At the PBEsol level, Al substituting for Ga (site 3 of 4) in Ga8PAs7 in P2 (1 in 16) shows a substitutional energy of -0.2 eV.
According to r²SCAN, a substitutional Ge impurity at the Sb site (site 2 of 2) in ordered Ga$_{0.5}$Al$_{0.5}$As$_{0.75}$Sb$_{0.25}$ in Cm (1 out of 6) has a substitutional energy of 0.4 eV.
According to HSE06, Ir substituting for Ru in TaRuRh2 in P4/mmm (1 in 8) (remark: doubtful: it includes the strain energy of another functional's geometry) has a substitutional energy of -0.8 eV.
At the SevenNet-l3i5 (machine-learned potential) level, a substitutional In impurity at the Cd site (site 1 of 5) in ordered CdS$_{0.2}$Te$_{0.8}$ in Cm (1 out of 15) shows a substitutional energy of 0.2 eV.
According to r²SCAN, a substitutional Si impurity at the P site (site 2 of 3) in In$_6$N$_2$P$_3$Sb in Pm (1 out of 6) has a substitutional energy of 1.8 eV.
At the r²SCAN+rVV10 level, a substitutional Cu impurity at the Ni site in Ir$_4$Ni in R$\bar{3}$m (1 out of 7) shows a substitutional energy of 0.1 eV.
At the AM05 level, Si substituting for C in Nb2C in P-3m1 (1 in 9) (remark: doubtful: it includes the strain energy of another functional's geometry) shows a substitutional energy of 3.0 eV.
According to HSE06+D3(BJ), Pt substituting for Ta in 2H-TaSe2 in P63/mmc (1 in 8) (remark: doubtful: it includes the strain energy of another functional's geometry) has a substitutional energy of 1.6 eV.
According to r²SCAN, a substitutional Rh impurity at the Co site in TaRuCoPt in Pmmm (1 out of 8) has a substitutional energy of -0.8 eV.
At the r²SCAN level, P substituting for O in Ba2OTe in P4/nmm (1 in 8) shows a substitutional energy of 5.9 eV.
According to r²SCAN+rVV10, a substitutional vanadium impurity at the Ti site in a sheet of HfTi$_2$Te$_6$ (1 out of 8) (remark: doubtful: it includes the strain energy of another functional's geometry) has a substitutional energy of 1.1 eV.
At the r²SCAN+rVV10 level, a substitutional Au impurity at the Ag site in LaYAgZn in F$\bar{4}$3m (1 out of 8) (remark: doubtful: it includes the strain energy of another functional's geometry) shows a substitutional energy of -1.2 eV.
At the MACE-MPA-0+D3(BJ) (machine-learned potential) level, a substitutional Re impurity at the Si site (site 2 of 2) in SiSe$_2$ in P2$_1$/c (1 out of 8) shows a substitutional energy of 2.1 eV.
According to LDA, Te substituting for I in NaICl2 in R-3m (1 in 7) (remark: doubtful: it includes the strain energy of another functional's geometry) has a substitutional energy of 1.4 eV.
According to r²SCAN+rVV10, a substitutional Pb impurity at the As site (site 2 of 2) in Cs$_2$As$_3$ in Fmmm (1 out of 18) (remark: doubtful: it includes the strain energy of another functional's geometry) has a substitutional energy of 0.8 eV.
At the HSE06 level, Nb substituting for Sc (next to 7 Ga) in Sc4PdGa3 in Pmm2 (1 in 16) shows a substitutional energy of 1.1 eV.